Computed values

Crystal & Symmetry & Case & Method & Computed band-gap energy [eV] \\
\hline
In$_3$Al$_2$P$_2$As$_3$(100) & Imm2, No. 44 & film thickness 6.2 Å & HISS & 1.2 \\
Ti$_6$GaN & - & (11-20) film, approximately 12 Å thick, indexed in the ordered unit cell, with Hf on the outermost Ti sites & r2SCAN & 0.0 \\